We ran HSE06 on Y2Sn3Si2 [C2/m] and found that its Debye temperature (elastic) is 224.9 K.